Simulation summary

crystal & space group & system & functional & result & measured \\
\hline
In₂O₃(001) surface & C2/m, No. 12 & 19.8 Å thick film & r²SCAN & conduction band minimum below the vacuum level 5.36 eV & In2O3 (Ia-3): electron affinity 4.45 eV \\
HfZrAsP & P-3m1 & - & MS-PBEl & DOS within ~0.4 eV of E_F 0.261 states/eV per atom & - \\
Ag₂ZnGeTe₄ & I4̄2m, No. 121 & neutral Zn_Ge, 32 atoms/cell & LDA & DOS within ~0.4 eV of E_F 0.367 states/eV per atom & - \\
Cd₇ZnS₇Te & R3m, No. 160 & neutral V_S (site 6 of 7), 48 atoms/cell & Hartree-Fock & calculated widest DOS gap near the Fermi level E_F 6.049 eV; calculated energy gap between occupied and unoccupied states 6.049 eV & - \\